When SnS:K (N_K = 10^16.3 cm⁻³, T_growth = 300 °C, anion share = 0.7) is calculated with VASP (PBEsol with hybrid band edges) (remark: an upper limit), the common logarithm of the compensating charge per cubic centimetre is 12.
We ran our DFT code (r2SCAN) on MoTe2, doped with 10^18.5 cm⁻³ Nb, grown at 650 °C with anion share 0.3 (remark: an upper limit) and found that its common logarithm of the compensating charge per cubic centimetre is 12.